First-principles data

bare molybdenum (110) substrate, band of the symmetric Mo-C stretch of CH3 bonded to three Mo (mixed with the rock of CH3 bonded to three Mo; one mode per cell) at the reacting site before the step Me* → CH2* + H* (earlier: Me is adsorbed alone), simulation cell of 1.1 nm²; r2SCAN+rVV10 (remark: not checked against measurements); infrared intensity (per cell, field normal to the surface) 0.1 km/mol
aminated monoclinic HfO2(001) bearing 3.8 μ-NH2 and 3.8 μ-OH per nm², band of the bend of OH bonded to two Hf (the highest in wavenumber of 3 such; one mode per cell) at the reacting site after the step N-H* + HfCl4 → N-HfCl3* + HCl, simulation cell of 1.1 nm²; r2SCAN+rVV10 (remark: not checked against measurements; the product may have lower forms); infrared intensity (per cell, field normal to the surface) 0.2 km/mol
α-cristobalite SiO2(101) surface with 4.9 single silanol groups per nm², band of the Hf-O stretch of OH bonded to Hf (mixed with the motion of the slab's own bonds; the highest in wavenumber of 3 such; one mode per cell) at the reacting site before the step Hf-O-H* + GaMe3 → Hf-O-GaMe2* + CH4 (earlier: HfCl4 binds at O-H and loses Cl as HCl, then H2O replaces the grafted group's Cl with OH, releasing HCl (three times)), simulation cell of 1.6 nm²; GGA-PBEsol (remark: not checked against measurements; less sure, as it couples to atoms that were held; rough, from few k-points); infrared intensity (per cell, summed over both in-plane directions) 100 km/mol
otherwise H-covered Si(110), band of the Ge-Si stretch of SiH2 bonded to Cl and Ge (one mode per cell) at the reacting site before the step SiH2Cl* → SiH* + HCl(g) (at two bonded surface atoms (Ge-SiH2Cl and Ge-H)), 1.3 nm² cell; rev-vdW-DF2 (remark: not checked against measurements; less sure, as it couples to atoms that were held); infrared intensity (per cell, field normal to the surface) 0.0 km/mol
β-Si3N4(0001) with 6.0 NH2 and 6.0 NH per nm², band of the scissor of NH2 bonded to Si (5 modes per cell) at the reacting site before the step Mo(CO)6 → Mo(CO)5* + CO, 1.5 nm² cell; GGA-PBEsol (remark: not checked against measurements; rough, from few k-points); infrared intensity (per cell, summed over both in-plane directions) 43 km/mol
Ru(0001) with hcp-site O at one-quarter-monolayer coverage in a (2×2) arrangement, band of the skeletal bend at N bonded to two C and Ti (mixed with the skeletal bend at Ti bonded to three N, two O and three Ru; 2 modes per cell) at the reacting site after the step Ti(NMe2)4 → Ti(NMe2)3* + NMe2*, simulation cell of 1.0 nm²; rev-vdW-DF2 (remark: not checked against measurements; the product may have lower forms); infrared intensity (per cell, field normal to the surface) 0.4 km/mol
bare tantalum (110) substrate, band of the bend of CH bonded to two C and Ru (mixed with the C-C stretch of CH bonded to two C and Ru; the 3rd highest in wavenumber of 6 such; 2 modes per cell) at the reacting site after the step RuCp2 → Ru(C5H5)* + C5H5*, simulation cell of 1.2 nm²; r2SCAN+rVV10 (remark: not checked against measurements; the product may have lower forms); infrared intensity (per cell, field normal to the surface) 0.1 km/mol
(SH + H)/Ge(100)-(2×1) with one pair on every dimer and all pairs oriented alike along the row, band of the S-H stretch of SH bonded to Ge and Hf (one mode per cell) at the reacting site after the step S-H* + HfCl4 → S-HfCl3* + HCl, simulation cell of 1.3 nm²; GGA-PBEsol (remark: not checked against measurements; the product may have lower forms; rough, from few k-points); infrared intensity (per cell, summed over both in-plane directions) 32 km/mol
amorphous InGaZnO4 with 6.9 OH per nm², band of the Ga-O stretch of OH bonded to Ga (one mode per cell) at the reacting site before the step O-SiH2(NHtBu)* + H2O → O-SiH2(OH)* + tBuNH2 (earlier: SiH2(NHtBu)2 binds at O-H and loses NHtBu as tBuNH2), 1.2 nm² cell; rev-vdW-DF2 (remark: not checked against measurements; one small patch, and a learned potential made the glass); infrared intensity (per cell, field normal to the surface) 6.7 km/mol